## Mn at the Σ9 (221)[1-10] symmetric tilt grain boundary in bcc Mo, one solute atom per 0.89 nm²
RPBE results
remark: only its sign in r2SCAN was checked against measurements
solute-induced change in the work of separation per solute atom in the Rice-Wang model, lowest-energy site on either fracture surface (negative = embrittling): 0.27 eV

## P at the coincidence interface of W(001) with TiN(001), one solute atom per 0.80 nm², matched at 8:9 surface cells, rotated by 45°, TiN strained by -0.2% and -0.2%
RPBE results
remark: the same calculation in r2SCAN missed its lab check; an idealized interface, with no sites tried inside the TiN
change in Griffith work of interfacial separation per solute atom (Rice-Wang, negative if embrittling), solute on the TiN fracture surface: 1.76 eV

## Co substituting for Si at the coherent interface of C54 TiSi2(001) with O-terminated α-quartz SiO2(0001), one solute atom per 0.59 nm², matched at 1:1 surface cells, rotated by 0.1°, SiO2 strained by -2.9% and -3.4%, with a the shortest axis and c the longest
r²SCAN results
remark: this method missed its lab check; an idealized interface, with no sites tried inside the SiO2; may depend strongly on the coverage; the host has moments that may be an artifact; the conductor would break within itself first; the fracture surfaces are metastable; the bare oxygen-rich face may have a lower form
change in Griffith work of interfacial separation per solute atom (Rice-Wang, negative if embrittling), solute on the TiSi2 fracture surface: -0.68 eV
change in work of separation per unit area, solute on the TiSi2 fracture surface: -0.18 J/m²

## Ti at the coincidence interface of Cu(111) with two sheets of 2H-MoS2, areal solute density 1/1.04 nm⁻², commensurate 19:12 surface cells, θ = 6.6°, ε(MoS2) = -0.2%, -0.2%
RPBE+D4 results
remark: the same calculation in r2SCAN missed its lab check; an idealized interface, with no sites tried inside the MoS2; includes a transfer of charge that parted faces wouldn't have
change in Griffith work of interfacial separation per solute atom (Rice-Wang, negative if embrittling), solute on the MoS2 fracture surface: 2.51 eV

## Zn segregated at the Σ9 (221)[1-10] symmetric tilt grain boundary in fcc Rh, area per solute atom of 0.87 nm²
r²SCAN results
remark: only its sign was checked against measurements; the host has moments that may be an artifact
solute-induced change in the work of separation per solute atom in the Rice-Wang model, lowest-energy site on either fracture surface (negative = embrittling): -0.69 eV
ΔW_sep (solute at its lowest-energy fracture-surface site): -0.13 J/m²

## N at the coincidence interface of Cu(111) with N-terminated wurtzite AlN(000-1), areal solute density 1/0.72 nm⁻², commensurate 13:9 surface cells, θ = 13.9°, ε(AlN) = -2.2%, -2.2%
r²SCAN results
remark: this method missed its lab check; an idealized interface, with no sites tried inside the AlN; the cell's two interfaces act on each other across the thin layer; the fracture surfaces are metastable; the conductor would break within itself first; includes a transfer of charge that parted faces wouldn't have
change in Griffith work of interfacial separation per solute atom (Rice-Wang, negative if embrittling), solute on the AlN fracture surface: -1.36 eV
change in work of separation per unit area, solute on the AlN fracture surface: -0.30 J/m²

## interfacial Sn at coincident Mo(110)/Ti(0001), areal solute density 1/1.05 nm⁻², commensurate 15:14 surface cells, θ = 0.4°, ε(Ti) = 1.4%, -0.6%
RPBE results
remark: the same calculation in r2SCAN missed its lab check; an idealized interface, with no sites tried inside the Ti; the partner has distorted; a lower, rearranged form isn't counted; the host has moments that may be an artifact
Rice-Wang strengthening energy per solute atom (positive = strengthening, negative = embrittling), solute remaining on the Mo surface: -1.72 eV

## Pd at the coincidence interface of Mo(110) with bcc Ta(110), one solute atom per 0.63 nm², matched at 9:8 surface cells, rotated by 19.5°, Ta strained by 1.1% and 1.1%
r²SCAN results
remark: this method missed its lab check; an idealized interface, with no sites tried inside the Ta; an atom of the conductor has entered the other material
Rice-Wang strengthening energy per solute atom (positive = strengthening, negative = embrittling), solute remaining on the Mo surface: -1.28 eV
change in work of separation per unit area (solute on the Mo fracture surface): -0.32 J/m²

## Zr_Rh at the Σ3 (111)[1-10] STGB in CsCl-type RhAl, area per solute atom of 0.61 nm²
r²SCAN results
remark: not checked against measurements; the fracture surfaces are metastable
solute-induced change in the work of separation per solute atom in the Rice-Wang model, lowest-energy site on either fracture surface (negative = embrittling): -0.53 eV
ΔW_sep (solute at its lowest-energy fracture-surface site): -0.14 J/m²
FS segregation energy of the solute from a substitutional site in bulk RhAl, minimum-energy site on either fracture surface (negative = bound): -2.98 eV

## W in place of Al at the RuAl(110) / 3C-SiC(111) (Si-terminated) coincidence interface, areal solute density 1/1.64 nm⁻², commensurate 13:20 surface cells, θ = 16.1°, ε(SiC) = 0.8%, -1.3%
r²SCAN results
remark: this method missed its lab check; an idealized interface, with no sites tried inside the SiC; the host has moments that may be an artifact
change in Griffith work of interfacial separation per solute atom (Rice-Wang, negative if embrittling), solute on the RuAl fracture surface: -0.22 eV
change in work of separation per unit area, solute on the RuAl fracture surface: -0.02 J/m²

## Mo substituting for Al at the Σ5 (210)[001] symmetric tilt grain boundary in RuAl with the CsCl structure, area per solute atom of 1.19 nm²
GGA-PBEsol results
remark: not checked against measurements
solute-induced change in the work of separation per solute atom in the Rice-Wang model, lowest-energy site on either fracture surface (negative = embrittling): 0.23 eV

## O replacing N at the (10-11) twin boundary in TaN with the WC structure, area per solute atom of 0.90 nm²
GGA-PBEsol results
remark: not checked against measurements
solute-induced change in the work of separation per solute atom in the Rice-Wang model, lowest-energy site on either fracture surface (negative = embrittling): -1.02 eV

## Ge segregant at the Ti-terminated Ru(0001)/TiN(111) coincidence interface, areal solute density 1/1.01 nm⁻², commensurate 16:13 surface cells, θ = 13.9°, ε(TiN) = 0.3%, 0.3%
RPBE results
remark: the same calculation in r2SCAN missed its lab check; an idealized interface, with no sites tried inside the TiN; the conductor would break within itself first
change in Griffith work of interfacial separation per solute atom (Rice-Wang, negative if embrittling), solute on the TiN fracture surface: -0.49 eV

## Mn substituting for Si at the coincidence interface of C54 TiSi2(001) with N-terminated wurtzite AlN(000-1), one solute atom per 0.79 nm², matched at 4:9 surface cells, rotated by 0.1°, AlN strained by 2.5% and 1.9%, with a the shortest axis and c the longest
r²SCAN results
remark: this method missed its lab check; an idealized interface, with no sites tried inside the AlN; the conductor would break within itself first; the fracture surfaces are metastable
change in Griffith work of interfacial separation per solute atom (Rice-Wang, negative if embrittling), solute on the TiSi2 fracture surface: 0.20 eV
change in work of separation per unit area, solute on the TiSi2 fracture surface: 0.04 J/m²

## Ru substituting for Si at the coincidence interface of Si-terminated CoSi2(111) with two sheets of graphene, 1 solute atom/1.10 nm², supercell matching 3:7 surface cells, rotation θ = 10.9°, ε(graphene) = 0.1%, 0.1%
RPBE+D4 results
remark: the same calculation in r2SCAN missed its lab check; an idealized interface, with no sites tried inside the graphene
change in Griffith work of interfacial separation per solute atom (Rice-Wang, negative if embrittling), solute on the CoSi2 fracture surface: -0.04 eV

## C substituting for Si at the coincidence interface of tetragonal MoSi2(110) with Ta-terminated WC-type TaN(0001), one solute atom per 0.71 nm², matched at 4:9 surface cells, rotated by 0.1°, TaN strained by 2.8% and 2.5%
GGA-PBEsol results
remark: the same calculation in r2SCAN missed its lab check; an idealized interface, with no sites tried inside the TaN; the conductor would break within itself first
change in Griffith work of interfacial separation per solute atom (Rice-Wang, negative if embrittling), solute on the MoSi2 fracture surface: 0.98 eV